compound, space group, case, method, rough proportion of the projected density of states (PDOS) at the Fermi energy due to tungsten [%], rough proportion of the projected density of states (PDOS) at the Fermi energy due to silicon [%], rough proportion of the projected density of states (PDOS) at the Fermi energy due to hydrogen [%]
WSi2, I4/mmm, "randomly located hydrogen interstitial defects (H_i), 5.8 defects per 100 lattice sites", r²SCAN on PBEsol geometries, 66, 34, 0.0